[r2SCAN meta-GGA] Pd3Te4 (R-3m): DOS near E_F (about ±0.2 eV) = 0.388 states/eV per atom
[HISS] S5Sc5Si (C2/m), substitutional Lu on the Sc site (Lu_Sc) (site 1 of 3), substituted fraction x = 1/20: DOS near E_F (about ±0.4 eV) = 0.177 states/eV per atom
[GGA-PBEsol] MgO4Zn3(110) surface (Cmcm), film thickness 11.0 Å: valence band maximum below the vacuum level = 5.5 eV
[HISS] Ra2AsI (R-3m): calculated minimum vertical band gap = 2.078 eV
[vdW-DF2] Ni2Ti2Zn3(0001) surface (R-3m), film thickness 12.4 Å: WF = 4.6 eV
[BEEF-vdW] Cu2GeO4 (C2/c), substitutional Sn on the Ge site (Sn_Ge), substituted fraction x = 1/4 (remark: doubtful: it includes the strain energy of another functional's geometry): substitution energy E_sub = 0.6 eV
[rVV10] W3VS4Se4 (P3m1), neutral Se-on-S antisite (site 3 of 4), 36-atom cell, from the pure elements: energy of formation = 0.6 eV
[DFT-LDA] AsCdHK2 (P2_1/m), substitutional Ga on the Cd site (Ga_Cd), substituted fraction x = 1/8 (remark: doubtful: it includes the strain energy of another functional's geometry): substitution energy E_sub = 0.5 eV
[r²SCAN+SOC] HfAu5 (Cmmm), (010) surface, 12.0 Å film: DOS near E_F (about ±0.2 eV) = 0.495 states/eV per atom
[WC] CSb3Zr5 (P6_3/mcm), substitutional Na on the Zr site (Na_Zr) (17-fold site), substituted fraction x = 1/20: DOS near E_F (about ±0.4 eV) = 0.495 states/eV per atom
[HSE06 hybrid DFT] As3PPd4Sr2 (P-4m2), substitutional Si on the As site (Si_As) (5-fold site), substituted fraction x = 1/12: DOS near E_F (about ±0.4 eV) = 0.371 states/eV per atom
[HSE06 hybrid DFT] Bi2KRbSn2 (P3m1): calculated HOMO-LUMO gap = 0.169 eV